[GGA-PBEsol] ScBaLiP2 (#119) (remark: doubtful): mean electronic relative permittivity = 10.42, long-wavelength refractive index (mean over directions) = 3.228
[SevenNet-l3i5 (machine-learned potential)] LiAu4Ni (#123): lowest optical phonon at the zone centre (negative if imaginary) = 27.00 cm⁻¹
[r²SCAN] Pd4S3O (I-42m): bulk modulus = 121 GPa
[vdW-DF3-opt2] ScHfIr2 (I4/mmm): density of states within about 0.2 eV of the Fermi level = 0.506 states/eV per atom, mean Fermi velocity = 5.163 10⁵ m/s
[MGGAC] PbWF6 (R-3): density of states within about 0.2 eV of the Fermi level = 1.497 states/eV per atom
[HSE] Al2ZrSi2 (#164): density of states within about 0.2 eV of the Fermi level = 0.184 states/eV per atom
[GGA-PBEsol] ordered Sc0.875Ga0.125N (#65): energy of formation = -1.8 eV/atom
[rVV10] beta-AuSe (#12), +0.5% uniaxial strain along [001] (remark: without LO-TO splitting): top optical phonon = 207 cm-1
[MACE-MPA-0 (machine-learned potential)] Ni2LaMgP2 (#164), -1.5% biaxial strain in the (11-20) plane: volume = 16 Å³/atom
[HSE] NbAl (Pnma): energy of formation = -0.3 eV/atom
[HSE] AlFeLa2O6 (#87), +3% biaxial strain in the (001) plane (remark: not the ground state): lowest optical phonon at the zone centre (negative if imaginary) = -111.4 cm⁻¹
[GGA-PBEsol] ordered BaSi0.75Ge0.25O3 (#1): mean distance from Ge to its 4 nearest neighbours = 1.768 Å
[HSE06+BSE] Li2SrPbAs2 (P-3m1): median energy of the optical transitions = 2.400 eV
[HSE12] Cu3Ta (#221), on the lattice of VCu3: density of states within about 0.2 eV of the Fermi level = 0.732 states/eV per atom, mean Fermi velocity = 3.219 10⁵ m/s
[GFN1-xTB (tight binding)] B2NP (#115): hole mass (harmonic mean over directions) = 0.439 m_e, shear modulus (Hill average) = 191.6 GPa, Young's modulus (Hill average) = 454.6 GPa, elastic constant C11 = 524.6 GPa, elastic constant C12 = 59.18 GPa
[EAM (force field)] CuAgNiCo (#25): shear modulus (Hill average) = 33.80 GPa, Young's modulus (Hill average) = 93.17 GPa, Poisson's ratio (Hill average) = 0.378, longitudinal speed of sound in a polycrystal = 4.336 km/s, transverse speed of sound in a polycrystal = 1.919 km/s, elastic Debye temperature = 273.7 K
[GGA-PBEsol] LaRu2Zn3 (P6/mmm): density of states within about 0.2 eV of the Fermi level = 0.724 states/eV per atom, shear modulus (Hill average) = 33.14 GPa, Young's modulus (Hill average) = 91.48 GPa, elastic constant C11 = 140.5 GPa, elastic constant C12 = 114.7 GPa, elastic constant C13 = 102.5 GPa
[BLYP] La2Ru3Co (R-3m): calculated band gap = 0.0 eV
[optB88-vdW] ordered Sc0.5In0.5N (#166): hole mass (harmonic mean over directions) = 0.427 m_e
[PET-OMAD-S+D3(BJ) (machine-learned potential)] MgLu2HfO6 (R-3): elastic constant C44 = 77.86 GPa, Poisson's ratio (Hill average) = 0.254, longitudinal speed of sound in a polycrystal = 5.573 km/s, transverse speed of sound in a polycrystal = 3.199 km/s, elastic Debye temperature = 457.8 K
[AM05] CaZn3Se3Te (R3m): mean electron mass = 0.13 m_e
[HSE] Sn6SiO8 (#216), at 2.5 GPa: lattice constant a = 10.20 Å, density = 5.440 g/cm³, mean distance to the nearest neighbour = 1.929 Å, shortest distance from Si to its first shell of neighbours = 1.639 Å, longest distance from Si to its first shell of neighbours = 1.639 Å, change in volume = -5.166 %
[HISS] Ag2S (#19): calculated band gap = 0.3 eV; vs lab value: Ag2S (P21/c): band gap = 1.1 eV (approximate)
[GGA-PBEsol] AlGa4ScSb6 (#156) (remark: without LO-TO splitting): top optical phonon = 317 cm-1
[PET-OMat-S (machine-learned potential)] TaRh2 (P21/m): volume = 15 Å³/atom
[r²SCAN] MgP4 (#14), at 7.5 GPa (remark: without LO-TO splitting): top optical phonon = 519 cm-1
[SCAN] PdIrGe4 (#123) (remark: doubtful: it includes the strain energy of another functional's geometry): energy of formation = -0.3 eV/atom
[r²SCAN] NbTa4HfC6 (#156): volume = 11 Å³/atom
[r²SCAN] ZrNb3C4 (Pm-3m): phonon-limited resistivity at 300 K = 29 μΩ cm
[r²SCAN] V2WTaP4 (#42): electron-phonon coupling constant λ = 0.242, electrons' mean free path at 300 K = 8.278 nm
[GGA-PBEsol] Ta3VC2 (Pm): volume = 13 Å³/atom
[PET-OMAD-S (machine-learned potential)] Ag3SbS2TeSe (P1): transverse speed of sound in a polycrystal = 1.451 km/s, elastic Debye temperature = 164.4 K